First-principles data

## non-crystalline In-Zn oxide of metal composition In:Zn = 5:1, O atom (bonded to 3 In and 1 Zn; 3.92 Å from the defect) at an O vacancy (charge +2; the missing O was bonded to 3 In; nearest metals In at 2.3 Å, In at 2.5 Å, In at 3.2 Å, In at 3.6 Å and In at 3.7 Å)
LAK on r²SCAN geometries results
remark: such values missed their lab check; a learned potential made the glass; includes a lasting rearrangement of the glass
oxygen-17 quadrupolar coupling C_Q: 2.63 MHz

## non-crystalline Ga-Zn oxide of metal composition Ga:Zn = 1:2, O atom (bonded to 2 Ga and 2 Zn; 3.08 Å from the defect) at an O vacancy holding one H (charge +1; as H on metal; the missing O was bonded to 4 Zn; nearest metals Zn at 1.7 Å, Zn at 1.9 Å, Zn at 2.1 Å, Zn at 2.4 Å and Zn at 3.4 Å)
HSE06 on r²SCAN geometries results
remark: such values missed their lab check; a learned potential made the glass
oxygen-17 quadrupolar coupling C_Q: 2.17 MHz

## non-crystalline In-Zn oxide of metal composition In:Zn = 1:1, O atom (bonded to 2 In and 2 Zn; 3.30 Å from the defect) at an O vacancy (charge +2; the missing O was bonded to 2 In and 2 Zn; nearest metals In at 2.4 Å, In at 2.7 Å, Zn at 2.7 Å, Zn at 2.7 Å and Zn at 2.7 Å)
HSE06 on r²SCAN geometries results
remark: such values missed their lab check; a learned potential made the glass
oxygen-17 quadrupolar coupling C_Q: -1.77 MHz

## amorphous InGaZnO_x (In/Ga/Zn molar ratio 2/1/2), O atom (bonded to 1 In, 1 Ga and 1 Zn; 3.77 Å from the defect) at interstitial H (charge -1; as a hydroxyl; nearest metals Ga at 2.3 Å, Zn at 2.4 Å, In at 2.9 Å, Zn at 3.1 Å and In at 3.3 Å)
LAK on r²SCAN geometries results
remark: such values missed their lab check; a learned potential made the glass; the structure isn't a minimum in HSE06; metals trap two of the electrons, and in HSE06 such forms are almost never as stable as charge +1; includes a lasting rearrangement of the glass
oxygen-17 quadrupolar coupling C_Q: 4.84 MHz